First-principles data

[hybrid DFT (HSE06)] monoclinic HfO2, defect pair of a strontium-on-hafnium substitution and a tin-on-hafnium substitution, charge -1, spin 1/2, about C1 symmetry, nucleus: Hf with 7 O at 2.03 to 2.29 Å, 2.14 Å from the atom with the most spin (remark: this charge is never the stable one; the isotropic part lacks core polarization): principal component of A(¹⁷⁷Hf) with the smallest absolute value = -3.03 MHz, hafnium-177 hyperfine interaction tensor eigenvalue with the middle absolute value = -6.97 MHz, ¹⁷⁷Hf principal hyperfine coupling constant (largest in magnitude) = -7.37 MHz
[HSE06 on r²SCAN geometries] In-Ga-Zn oxide (amorphous, 1:1:2 metal atomic ratio), O atom (bonded to 3 In and 1 Ga; 3.63 Å from the defect) at interstitial H (charge +1; as a hydroxyl; nearest metals Ga at 2.5 Å, In at 2.7 Å, Zn at 2.7 Å, Zn at 2.7 Å and Zn at 2.9 Å) (remark: such values missed their lab check; a learned potential made the glass): C_Q(¹⁷O) = -2.74 MHz
[DFT (r2SCAN)] monoclinic HfO2(010) between molybdenum(110) electrodes, O atom (bonded to 2 Hf at 2.08 to 2.10 Å and 2 Mo at 2.15 to 2.23 Å; 2.9 Å from the defect's centre; 1.8 Å into the monoclinic HfO2(010) from the electrode's outer plane) at N on O's site (1.4 Å outside the electrode's outer plane) in a stack (remark: one small model of the interface): ground-state QTAIM charge of O = -1.33 e, increase in electron population on the core-hole atom from states within about 1 eV of the Fermi energy = -0.02
[hybrid DFT (HSE06)] wurtzite GaN (space group P63mc), P on N's site next to interstitial F, net spin 1 μB at charge 0 and 0 μB at charge -1 (remark: one charge is never the lowest (negative U)): configuration coordinate displacement ΔQ for the 0/-1 transition = 2.14 amu^½ Å, max. atomic displacement, 0/-1 = 0.22 angstrom
[harmonic transition-state theory on r²SCAN+rVV10//rev-vdW-DF2] the reaction Cu(hfac)(cod)* → Cu(hfac)* + cod* on Al-terminated θ-CuAl2(001) precovered with 21.9 Cu per nm², 1.83 nm² cell, cod: 1,5-cyclooctadiene, hfac: hexafluoroacetylacetonate (remark: the same calculation in rev-vdW-DF2 missed its lab check on clean surfaces' barriers; the barrier may be far too high, as the path may not begin at the reactant's lowest pose; counts from the reactant's rearranged layer; the top may be too high, as its layer is in a higher form than the reactant's; the layer is metastable; only an estimate, as no saddle converged; may be too fast, as any rise to the separated fragments isn't counted): log10 of the reaction probability per incident gas molecule at 300 °C = 0.0
[r²SCAN with a full core hole] In-Ga-Zn oxide (amorphous, 1:4:1 metal atomic ratio), O atom (neighbours Zn at 1.95 Å (which has 5 O), Zn at 1.97 Å (4 O), Zn at 2.09 Å (4 O), In at 2.12 Å (5 O)), defect-free quenched configuration #4, spectral broadening 1 eV, measured ZnO peak used as the energy calibration standard (remark: not checked against measurements; a learned potential made the glass): absolute height of the 1st of 4 peaks in the oxygen K-edge absorption spectrum = 1.00 Mb, maximum cross-section σ_max of O K-edge absorption peak 2 of 4 = 0.89 Mb, σ_abs at the 3rd of 4 O K-edge peaks = 0.53 Mb, O K-edge absorption cross section at the 4th of 4 peaks = 0.52 Mb
[hybrid DFT (HSE06)] B20 RuSi, silver interstitial (remark: the guest may have taken a host atom's site): nearest-neighbour distance dNN of Ag (neighbour: Si), charge +1 = 2.27 angstrom
[HSE06+D3(BJ)] O dangling bond with a single Hf back neighbor near the interface of an amorphous HfO2 film on monolayer WSe2, 1.2 Å into the amorphous HfO2 from interface 1, total charge 0, reaction: O-H → bare O + H on a nearby anion (remark: one path at one site in one model; not checked against measurements): activation barrier in the forward direction = 1.72 eV